Within r2SCAN+rVV10 with HSE06 band edges, Im-3m Na(100) on Im-3 IrAs3(100) (remark: this method failed a lab check: a barrier's change between two metals on one substrate) is found to have a Schottky barrier Φ$_{n}$ of 1.07 eV and a Schottky barrier Φ$_{p}$ of -0.338 eV.

TiN(001) on SiO2(100) (rutile structure) was studied in r2SCAN+rVV10, where its interfacial spacing d equals 2.76 angstrom.

the Cu(111)–corundum-structured Ga$_{2}$O$_{3}$(11−20) interface was studied in r2SCAN+rVV10 with HSE06 band edges, where its Schottky barrier Φ$_{n}$ equals 0.805 eV. When Cu on Ga2O3 (β) is measured, the Schottky barrier for electrons is 1.13 eV (n-type, doping 5-8E18 per cm3, e-beam evaporated contact, ideality factor 1.53, I-V).

Within r²SCAN, TaSi on amorphous HfO2 (remark: a learned potential made the glass; this method failed a lab check: effective work function on HfO₂) is found to have an EWF of 4.00 eV.

Within r2SCAN+rVV10 with HSE06 band edges, R-3m KSmS2(10-14) on F-43m ZnSe(110) (remark: 4f levels left out) is found to have a valence-band offset (KSmS$_{2}$ minus ZnSe) of -0.235 eV and a conduction-band offset (KSmS$_{2}$ minus ZnSe) of 0.515 eV.

the Sn(100)–YVO$_{4}$(110) interface was studied in r2SCAN+rVV10 with HSE06 band edges, where its Schottky barrier Φ$_{n}$ equals 0.339 eV.

Within r2SCAN+rVV10, fcc Cu(110) with a CsCl-type YAg(110) overlayer, lattice match 2 is found to have a work of interfacial separation of 3.12 J m⁻², a closest atomic contact across the interface of 2.65 angstrom and a ΔΦ (YAg relative to Cu) of -1.15 eV.

I4/mmm Nd2O2Te(101) on Fd-3m Ge(111) was studied in r2SCAN+rVV10, where its work of interfacial separation equals 0.609 J m⁻², its closest atomic contact across the interface equals 3.14 angstrom and its interfacial dipole equals -1.70 eV.

Within r2SCAN+rVV10, orthorhombic Bi$_{2}$TeO$_{6}$(110) with an orthorhombic Cu$_{3}$Sn(001) overlayer is found to have a closest atomic contact across the interface of 1.94 angstrom and an interfacial dipole of -0.0122 eV.

Ti/Si(110) was studied in r2SCAN with HSE06 band edges, where its Schottky barrier Φ$_{n}$ equals 0.204 eV and its Schottky barrier Φ$_{p}$ equals 0.915 eV. When Ti on Si is measured, the Schottky barrier for electrons is 0.5 eV (n-type Si) and the Schottky barrier for holes is 0.61 eV (300 K).

cubic PbS(100) on a tetragonal InGaAs$_{2}$(100) [zincblende (110)] substrate, lattice match 4 was studied in r2SCAN+rVV10 with HSE06 band edges, where its valence-band offset (PbS minus InGaAs$_{2}$) equals -0.194 eV and its conduction-band offset (PbS minus InGaAs$_{2}$) equals -0.310 eV.

1L-PtSTe/1L-HfNBr was studied in HSE06 with r2SCAN's spin-orbit shift, where its calculated energy gap of HfNBr equals 2.97 eV and its calculated energy gap of PtSTe equals 1.23 eV.

the CuZn(110)–Y$_{2}$O$_{3}$(110) interface was studied in r2SCAN+rVV10 with HSE06 band edges, where its Schottky barrier Φ$_{n}$ equals 2.18 eV.

cubic MgAl$_{2}$O$_{4}$(100) with a cubic MgS(100) overlayer was studied in r2SCAN+rVV10, where its closest atomic contact across the interface equals 1.94 angstrom.

Within r2SCAN+rVV10, monoclinic Pb$_{2}$O$_{3}$(10-1) with a tetragonal Y$_{2}$BiO$_{2}$(103) overlayer (remark: this method failed a lab check: work of separation) is found to have a work of interfacial separation of 1.93 J m⁻².

Fm-3m Au(111) on R-3m Ba3P2O8(0001) was studied in r2SCAN+rVV10 (remark: this method failed a lab check: work of separation), where its work of interfacial separation equals 0.457 J m⁻².